Task: estimate the r2SCAN + transition-state theory with a kT/h prefactor result for a regular Si-N bond near the interface of Si3N4 on the polar faces of GaN (1.1 Å into the amorphous Si3N4 from interface 2, the N face, (000-1), of GaN against Si3N4, total charge 0, reaction: Si-N + H2O → Si-OH + H-N) (remark: one path at one site in one model; the bonds that change differ from those named; an end point may not be fully relaxed; may include a change elsewhere in the stack; more than one step, with one saddle converged; not checked against measurements).
Answer: log10(k_forward [s⁻¹]), ZPE included, at 125 °C -7.9 and log10(k_forward [s⁻¹]), ZPE included, at 400 °C 0.8

Q: What does scalar-relativistic r2SCAN give for a two-atom system of uncharged P and Rh in free space (ΔE = E_pair − ΣE_atom, lowest electronic state identified) (remark: not checked against measurements)?
A: The interaction energy at a separation of 1.8 Å is -2.518 eV and the interaction energy at a separation of 2 Å is -3.126 eV.

Q: What does RPBE//r2SCAN+rVV10 give for the reaction Mg(C5H5)2(g) + H* → MgC5H5* + C5H6(g) (exchange with a surface group; the molecule's C atom bonds to the surface group's H atom, and the rest of the molecule stays on the surface) at a surface N atom on H-precovered AlN(000-1) (θ_H = 0.75 ML, cell area 1.00 nm²) (remark: not checked against measurements)?
A: The adsorption energy before reaction (negative if bound) is 0.57 eV, the energy of the separated products relative to the separated reactants is 0.27 eV and the reaction energy from separated reactants to adsorbed products, before desorption is 1.65 eV.

Q: What does rev-vdW-DF2 give for the bond-breaking step RhCl(PF3)2* → Rh(PF3)2* + Cl* on hydrogen-precovered rhodium (111), 12.7 H nm⁻² (surface cell area 1.57 nm²) (remark: this method missed its lab check on clean surfaces' barriers)?
A: The reaction barrier measured from the adsorbed reactant is 0.28 eV, the energy of the activated complex relative to the reactant in the gas phase is -2.66 eV and the TS energy shift, covered minus clean surface, gas-referenced is 0.59 eV.

Task: estimate the r2SCAN result for an O atom (bonded to 2 In, 1 Ga and 1 Zn; to 2 In and 1 Ga without the defect; 2.44 Å from the defect) at an O vacancy holding one H (charge -1; as H on metal; the missing O was bonded to 1 In and 2 Ga; nearest metals In at 1.6 Å, Ga at 1.7 Å, Ga at 2.0 Å, Zn at 3.4 Å and In at 3.8 Å) in amorphous indium gallium zinc oxide with an atomic ratio of In:Ga:Zn = 1:2:1 (remark: such values missed their lab check; a learned potential made the glass; metals trap two of the electrons, and in HSE06 such forms are almost never as stable as charge +1).
Answer: C_Q (e²qQ/h) of ¹⁷O 4.23 MHz and electric field gradient asymmetry parameter 0.77

Task: estimate the r2SCAN on r2SCAN+rVV10 geometries result for a surface Mo atom (bonded to O and 10 Mo, and to C and Ru of the adsorbate; 1.2 Å below the adsorbate-free surface's top heavy atom; one of 2 alike) beside reacted tricarbonyl(2,3-dimethylbutadiene)ruthenium (split into C8H10O2Ru (on Mo and O) and CO (on Mo)) on Mo(110)-(2×1)-O (θ = 1/2, 3-fold hollow sites) (θ = 0.89 nm⁻²) (remark: other products may be lower).
Answer: atoms-in-molecules (AIM) charge on Mo in the ground state 0.44 e, q_Bader(Mo) with the core hole (hole charge included) -0.04 e and full span of initial-state Mo 3d5/2 XPS shifts within the set of like atoms (highest − lowest) 0.17 eV

Q: What does B2GP-PLYP-D3(BJ)//ωB97X-D3(BJ) give for the gas-phase ion-pair formation e⁻ + Ni(CO)3(NCMe) → Ni(CO)3⁻ + MeCN⁺ + e⁻ (NCMe: acetonitrile) (remark: not checked against measurements; the double hybrid and the other functionals disagree; spin-contaminated)?
A: The E_th (thermochemical, 0 K) is 12.32 eV.

Task: estimate the PBE0-D3(BJ) on r2SCAN+rVV10 geometries result for the reaction Si-H + NH3 → Si-NH2 + H2 of one molecule with one Si-H bond in amorphous hydrogenated silicon carbonitride (a-SiCN:H) containing 21 at.% hydrogen (Si46N32C26H28 model) (one 1.49 Å bond chosen for a low-energy saddle point, first coordination shell 1 H + 3 C around the attacked Si and 1 Si around the leaving H) (remark: the glass is a bond-switching model; this glass's gap and easiest reactions may be those of defects).
Answer: theoretical band gap at Γ of the host cell before the molecule is added 4.65 eV, theoretical Γ-point electronic gap of the cell in the initial state (molecule in place, not yet reacted) 4.65 eV and theoretical cell bandgap at the Γ point after the reaction 4.65 eV

Task: estimate the r2SCAN result for a freestanding [110]-oriented nanowire, 0.43 nm in diameter, of W (tungsten) in #229 (4 atoms per period).
Answer: density of states at the Fermi level 0.700 states/(eV atom)

Q: What does transition-state theory on ωB97M(2)//ωB97M-V give for the gas-phase reaction RhCp(chd) + NH3 → Rh(NH2)(chd) + CpH (chd: 1,3-cyclohexadiene) (remark: not checked against measurements; the saddle lies below the separated products; the barrier from the reactants' complex may be much higher)?
A: The base-10 logarithm of the per-molecule reaction rate in s⁻¹ at 200 °C and p(co-reactant) = 100 Pa is -17.5, the base-10 logarithm of the per-molecule reaction rate in s⁻¹ at 300 °C and p(co-reactant) = 100 Pa is -14.0 and the base-10 logarithm of the per-molecule reaction rate in s⁻¹ at 400 °C and p(co-reactant) = 100 Pa is -11.6.

Q: What does LAK on r2SCAN geometries give for an In atom (neighbours O at 2.13, 2.13, 2.17, 2.17 and 2.21 Å; nearest metal Ga at 3.00 Å; 2.38 Å from the defect) at an O vacancy (charge +1; the missing O was bonded to 2 In and 2 Zn; nearest metals Zn at 1.9 Å, Zn at 2.0 Å, In at 2.4 Å, In at 2.5 Å and Ga at 3.3 Å) in amorphous indium gallium zinc oxide with an atomic ratio of In:Ga:Zn = 2:1:1 (remark: not checked against measurements; a learned potential made the glass; it may ionize in a larger cell; the isotropic part lacks core polarization; this form is never the stable one in HSE06)?
A: The Fermi contact term for ¹¹⁵In is 385 MHz, the smallest-magnitude eigenvalue of the In-115 hyperfine matrix is 369 MHz, the ¹¹⁵In hyperfine interaction along the principal axis of second-strongest coupling is 372 MHz and the ¹¹⁵In HFCC (largest-magnitude principal component) is 414 MHz.

Task: estimate the scalar-relativistic LDA result for a two-atom system of uncharged Al and Hf in free space (energies in the center-of-mass system, classical scattering by the repulsive branch of the lowest state identified) (remark: not checked against measurements).
Answer: momentum transfer cross-section σ_mt at a collision energy of 100 eV 3.87 Å², momentum transfer cross-section σ_mt at a collision energy of 300 eV 2.31 Å², momentum transfer cross-section σ_mt at a collision energy of 1000 eV 1.17 Å² and momentum transfer cross-section σ_mt at a collision energy of 3000 eV 0.595 Å²

Q: What does r2SCAN give for an O atom (bonded to 3 In and 1 Zn; 2.07 Å from the defect) at an O vacancy holding one H (charge +1; as H on metal; the missing O was bonded to 3 In and 1 Zn; nearest metals Zn at 1.9 Å, In at 2.2 Å, In at 2.3 Å, In at 2.7 Å and Zn at 3.6 Å) in amorphous indium gallium zinc oxide with an atomic ratio of In:Ga:Zn = 1:1:2 (remark: such values missed their lab check; a learned potential made the glass; includes a lasting rearrangement of the glass)?
A: The C_Q (e²qQ/h) of ¹⁷O is 2.83 MHz and the electric field gradient asymmetry parameter is 0.41.

Task: estimate the PBEsol result for lanthanum-doped Hf0.5Zr0.5O2 in the polar Pca2_1 phase, La on 6.25% of cation sites with compensating V_O on 1.56% of O sites (Hf15Zr15La2O63 SQS (one configuration), (111) film, in-plane strain +2% biaxial, single domain, long axis labelled 1, polarization axis labelled 3 with its sense taken from the fluorite parent) (remark: not checked against measurements).
Answer: piezoelectric stress constant e33 -1.48 C m⁻², piezoelectric stress constant e31 -2.62 C m⁻², piezoelectric stress constant e32 -2.14 C m⁻², piezoelectric stress constant e15 -0.41 C m⁻² and piezoelectric stress constant e24 0.71 C m⁻²

Q: What does scalar-relativistic r2SCAN give for a two-atom system of uncharged B and Re in free space (lowest electronic state found, unrestricted calculation)?
A: The mean-square total spin ⟨S²⟩ at a distance of 0.5 Å is 0.00, the mean-square total spin ⟨S²⟩ at a distance of 0.6 Å is 0.00, the mean-square total spin ⟨S²⟩ at a distance of 0.7 Å is 0.00, the mean-square total spin ⟨S²⟩ at a distance of 0.8 Å is 0.00, the mean-square total spin ⟨S²⟩ at a distance of 0.9 Å is 2.01 and the mean-square total spin ⟨S²⟩ at a distance of 1 Å is 2.02.

Task: estimate the scalar-relativistic r2SCAN result for an isolated pair of neutral Cr and Fe atoms (lowest electronic state found, spin-unrestricted).
Answer: N↑ − N↓ at 1.3 Å separation 2, N↑ − N↓ at 1.4 Å separation 2 and N↑ − N↓ at 1.5 Å separation 2